Calculated properties

- missing oxygen atom in a low-density amorphous InGaZnO$_{4}$ network of 5.24 g/cm³, structure 7, 168 atoms per cell: HSE06 + transition-state theory with r2SCAN prefactors (remark: a learned potential made the glass; not checked against measurements; corrected for the glass's own relaxation; a lower path may be missing) log10 of the defect diffusion coefficient in cm²/s for charge state +2 at 100 °C -19.6, log10 of the defect diffusion coefficient in cm²/s for charge state +2 at 200 °C -15.4, log10 of the defect diffusion coefficient in cm²/s for charge state +2 at 300 °C -12.8, log10 of the defect diffusion coefficient in cm²/s for charge state +2 at 400 °C -10.9